Computed values

[LDA] TiSi2O6 (C222), neutral missing O atom (next to 2 Si), 36-atom cell, μi = μi(pure element) (remark: doubtful: it includes the strain energy of another functional's geometry): formation enthalpy = 6.16 eV
[PBE] HfZrNi2Sn2 (R3m), neutral Zr-on-Ni antisite (next to 1 Hf, 4 Sn and 3 Zr), 24-atom cell, from the pure elements (remark: doubtful: it includes the strain energy of another functional's geometry): formation enthalpy = 7.25 eV
[r2SCAN] α-LiAlO2 (R-3m), neutral missing Li atom, 64-atom cell, μi = μi(pure element): formation enthalpy = 5.38 eV
[MACE-MPA-0 (machine-learned potential)] Ru5Ir (R32), neutral Ir vacancy, 24-atom cell, Ir-rich: formation enthalpy = 3.05 eV
[PBEsol] Ba3Sr2Ta2Nb2O15 (P3m1), neutral O vacancy (site 1 of 5), 24-atom cell, from the pure elements: formation enthalpy = 5.84 eV
[PBEsol] Cd2AsP3 (C2), neutral As-on-Cd antisite defect, 24-atom cell, μi = μi(pure element): formation enthalpy = 1.75 eV
[PBEsol] Mg3Zn3Se5O (R3), neutral Se vacancy (site 2 of 3), 24-atom cell, from the pure elements: formation enthalpy = 3.11 eV
[PBE] Ru3Ga (P63/mmc), neutral Ga-on-Ru antisite, 24-atom cell, Ga-rich (remark: doubtful: it includes the strain energy of another functional's geometry): formation enthalpy = -0.34 eV